[DFT (r2SCAN)] amorphous In-Zn oxide (In:Zn = 1:1), O atom (bonded to 3 In and 1 Zn; 3.63 Å from the defect) at an O vacancy (charge +2; the missing O was bonded to 3 In and 1 Zn; nearest metals In at 2.0 Å, Zn at 2.2 Å, In at 2.4 Å, In at 2.5 Å and In at 3.5 Å) (remark: such values missed their lab check; a learned potential made the glass): NQCC C_Q for ¹⁷O = -1.44 MHz, asymmetry ηQ of the quadrupole coupling tensor = 0.24
[r²SCAN ΔSCF on r²SCAN+rVV10 geometries] bare monoclinic HfO2(-111), C atom (bonded to O and Co) of intact adsorbed CoCp(CO)2, coverage 0.76 per nm² (remark: its lab check passed, but had no case like this; less sure, as electrons probably drifted into a level that the hole pulls down): C 1s binding energy (referenced to the vacuum level of the adsorbate-free surface, calibrated to one measured line) = 291.58 eV
[hybrid DFT (HSE06)] oxygen vacancy (V_O) in amorphous tin zinc oxide with Sn:Zn = 1:2, Fermi level at the conduction band minimum, against ½O2 (remark: a learned potential made the glass; not checked against measurements; some of its traps are shallow in r2SCAN, and may ionise in a larger cell): site-to-site variation (standard deviation) of ΔHf for the defect with charge 0 = 0.34 eV
[r²SCAN+rVV10] Si₃N₄ (amorphous, surface F: 4.3 nm⁻², surface NH: 4.3 nm⁻²), etch step (*N)2SiF2 + F2(g) → (*N)SiF3 + *NF (F2 breaking the Si-N back bond; once the site has reacted with 1 HF), at the Si that starts bonded to F at 1.58, F at 1.58, N at 1.72 and N at 1.74 Å, whose 1.74 Å bond breaks, 1.16 nm² cell (remark: its edge-sharing tetrahedra may be unusually reactive; one patch of a glass that a learned potential made; one site of one small amorphous model; the surface is metastable, as it has a lower form): d(Si–F) of the new bond in the product = 1.57 Å, d(N–F) of the new bond in the product = 1.47 Å
[DFT (r2SCAN)] amorphous Ga-Zn oxide (Ga:Zn = 1:5), O atom (bonded to 4 Zn; 2.57 Å from the defect) at an O vacancy holding two H (charge +2; as one H on metal and a hydroxyl; the missing O was bonded to 1 Ga and 3 Zn; nearest metals Ga at 1.7 Å, Zn at 2.1 Å, Zn at 2.1 Å, Zn at 2.3 Å and Zn at 3.4 Å) (remark: such values missed their lab check; a learned potential made the glass): NQCC C_Q for ¹⁷O = 2.71 MHz, asymmetry ηQ of the quadrupole coupling tensor = 0.59
[rev-vdW-DF2] bare CoSi2(111), ending in a Si-Co-Si trilayer, ordered monolayer of the carboxylic acid C5H10O2 (R-COOH → RCOO* + ½ H2, R = butyl), 4.1 molecules per nm², 2 per cell (remark: not checked against measurements): energy of reaction per attached molecule starting from the unfunctionalised substrate and the gas (negative if downhill) = -1.53 eV, grafting energy per unit area from the vapour onto the ungrafted surface (negative = favourable) = -6.3 eV/nm², work function of the surface without the monolayer = 5.30 eV
[RPBE on r²SCAN geometries] niobium nitride Nb₂N (P3̄1m), Ti solute, rich limits set by the pure elements or spontaneous vacancies, ignoring other compounds (remark: the same calculation in r2SCAN missed its lab check): activation energy for Nb-vacancy-mediated diffusion at equilibrium under Nb-rich conditions, referenced to the most stable site = 5.66 eV, N-rich equilibrium activation enthalpy of diffusion via V_Nb, with its most stable site as the zero of energy = 4.44 eV
[DFT (r2SCAN)] polar orthorhombic (Pca21) ZrO₂, (011) film at -1% biaxial strain, uniform polarization reversal with the polar and spacer layers swapping roles (remark: not checked against measurements): ferroelectric switching energy barrier = 39.1 meV per formula unit, Psp (half the switching charge along c) = 54.2 μC cm⁻²
[DFT (r2SCAN)] interstitial Ag solute atom in hydrogenated amorphous silicon carbonitride SiCN:H (21% H), charge 0, mean over cells (remark: the glass is a bond-switching model; charge or spin leaves the guest in some cells; the guest binds to a flaw of the glass in some cells): Bader charge of silver (Ag) at the beginning of the diffusion hop = 0.15 e, total spin moment at the initial state (IS) of the hop = 1 μ_B, distance between Ag and the closest neighboring atom in the initial configuration for migration = 1.94 Å, network deformation energy of the glass in the initial configuration of the diffusion hop = 0.43 eV
[optB88-vdW//rev-vdW-DF2] ligand-dissociation step Ir(cyclo[CH₂CHCHCHCHCH])* ⟶ Ir* + cyclo[CH₂CHCHCHCHCH]* at the Ir(100) surface (remark: this method puts whole depositions too far uphill): reaction energy relative to isolated adsorbed species, without coadsorbate interactions = -0.60 eV
[TASK on r²SCAN geometries] GaP (F-43m) with B replacing 3.12% of the Ga atoms (7.7×10²⁰ cm⁻³), periodic array of neutral dopants, at the undoped r2SCAN lattice, no spin-orbit coupling (remark: not checked against measurements): number of delocalized host-band carriers per dopant atom = 0.00
[PBEsol at r²SCAN's lattice] 4H-SiC, magnesium-arsenic pair (MgSi–AsSi), 4H polytype, charge -1, C1 symmetry, local vibrational mode: the highest of 5, mostly of atoms other than the defect's Mg (remark: the structure may be metastable in r2SCAN; may lie within the host's longitudinal optical band): harmonic frequency = 954 cm⁻¹
[RPBE//rev-vdW-DF2] Si₂H₆* → SiH₃SiH₂* + H* step on Si-terminated t-WSi₂(112) at a CH₃ precoverage of 4.8 nm⁻², 1.24 nm² cell (remark: not checked against measurements; the layer rearranges into a higher form than its reference, and a lower one may exist): reaction energy relative to isolated adsorbed species, without coadsorbate interactions = 1.07 eV
[r²SCAN on HSE06 geometries] cubic Y₂O₃ (Ia3̄), hydrogen-hydrogen pair (Hᵢ–Hᵢ), charge +1, spin 1/2, about C1 symmetry, nucleus: Y with 6 O at 2.28 to 2.30 Å and 1 H at 2.44 Å, 2.44 Å from the atom with the most spin (remark: this charge is never the stable one; the isotropic part lacks core polarization): isotropic HFCC of ⁸⁹Y = 8.80 MHz, ⁸⁹Y dipolar hyperfine coupling constant T (A∥ = A_iso + 2T) = -0.21 MHz
[r²SCAN on r²SCAN+rVV10 geometries] clean Cu(100) surface, surface Cu atom (bonded to 8 Cu, and to N of the adsorbate; 0.2 Å above the adsorbate-free surface's top heavy atom; one of 3 alike) beside the adsorbed product of the step Ti(NMe2)4 → Ti(NMe2)3* + NMe2*, coverage 0.99 per nm² (remark: the product may have lower forms): Bader atomic charge q(Cu) in the electronic ground state = 0.20 e, final-state partial charge on Cu from Bader analysis, including the charge of the core hole = 0.68 e, difference between the highest and lowest initial-state Cu 2p3/2 shifts of like atoms = 0.21 eV
[LAK on r²SCAN geometries] amorphous In-Ga-Zn oxide (In:Ga:Zn = 1:1:4), O atom (bonded to 2 Ga and 2 Zn; to 2 Ga and 1 Zn without the defect; 3.47 Å from the defect) at an O vacancy (charge +2; the missing O was bonded to 4 Zn; nearest metals Zn at 1.9 Å, Zn at 2.0 Å, Zn at 2.2 Å, Zn at 2.5 Å and Zn at 3.4 Å) (remark: such values missed their lab check; a learned potential made the glass; includes a lasting rearrangement of the glass): NQCC C_Q for ¹⁷O = -3.48 MHz
[r²SCAN+rVV10] t-Hf₀.₇₅Zr₀.₂₅O₂:Mg (P42/nmc) with 3.12% Mg on the cation sublattice and 1.56% charge-compensating V_O on the O sublattice, stress-free, one quasi-random Hf23Zr8MgO63 cell (remark: not checked against measurements): ε∞ (mean) = 4.79
[DFT (r2SCAN)] Ru (P6₃/mmc), substitutional-interstitial Ta-O pair (Ta on the Ru site), 96-site supercell (remark: not checked against measurements): binding energy Eb in the most energetically favorable arrangement identified (positive values indicate attraction) = 0.602 eV
[optB86b-vdW on r²SCAN geometries] tantalum nitride TaN (P6̄m2), interstitial lithium diffusion (remark: not checked against measurements): barrier to long-range 3D migration = 5.47 eV, formation energy of the highest transition state for Li migration, referenced to bulk Li = 8.54 eV
[TASK on r²SCAN geometries] MgZnO₂:H (space group Pmc2₁) with H substituting 3.12% of O, [H_O] = 1.3×10²¹ cm⁻³, ordered alloy, periodic array of neutral dopants, site beside 2 Mg and 2 Zn, at the undoped r2SCAN lattice, site symmetry m, no spin-orbit coupling (remark: not checked against measurements; another form is close in energy, and other methods may prefer it; the Fermi level is uncertain): Fermi level relative to the conduction band minimum = 0.665 eV
[r²SCAN molecular dynamics] TiN(111), with a full layer of O in the places of the next N, recoil ejection of N from the surface, kick along the outward normal to the N atom, which has 6 N-Ti bonds to the surface and lies 2.18 Å below the highest atom, 0.93 nm² cell at 0 K, one trajectory after a recoil of 18.31 eV: increase in potential energy at t = 3.46 fs = 2.34 eV, increase in potential energy at t = 7.37 fs = 7.09 eV, increase in potential energy at t = 11.29 fs = 9.16 eV, increase in potential energy at t = 16.64 fs = 7.95 eV, increase in potential energy at t = 22.4 fs = 9.21 eV, increase in potential energy at t = 28.17 fs = 12.37 eV
[r²SCAN+rVV10] Mg/Mo co-substituted Pca2₁ ZrO₂ (Mg on 6.25% of cation sites, Mo on 6.25% of cation sites), stress-free, one quasi-random Zr28Mg2Mo2O64 cell, single domain, axis 1 the long one and 3 along the polarization as counted from fluorite (remark: not checked against measurements): d33 = -3.0 pm/V, d31 = -6.6 pm/V, d32 = -3.1 pm/V, d15 = -4.8 pm/V, d24 = 9.9 pm/V, film piezoelectric modulus d33,f under substrate clamping, along c = -5.54 pm/V
[DFT (r2SCAN)] BeTe (F-43m), in tension along [100], other stresses relaxed (remark: past the first instability in r2SCAN): lowest normal-mode frequency of a small supercell at tensile strain ε = 30% (centre-of-mass translations omitted, negative for an unstable mode) = -1.67 THz, lowest normal-mode frequency of a small supercell at tensile strain ε = 32.5% (centre-of-mass translations omitted, negative for an unstable mode) = -2.69 THz, lowest normal-mode frequency of a small supercell at tensile strain ε = 35% (centre-of-mass translations omitted, negative for an unstable mode) = -3.99 THz, lowest normal-mode frequency of a small supercell at tensile strain ε = 40% (centre-of-mass translations omitted, negative for an unstable mode) = -6.66 THz
[DD-RSH-CAM] wurtzite CdSe (P63mc), Pb on Cd's site (remark: spin-orbit coupling matters here, and is left out): trap level Et − Ev (2+/1+) = 0.58 eV, trap depth Ec − Et (2+/1+) = 1.52 eV, trap level Et − Ev (1+/0) = 0.99 eV, trap depth Ec − Et (1+/0) = 1.11 eV